formula	space group	method	computed band gap [eV]
PdMgCl4	P-1	r2SCAN	0.6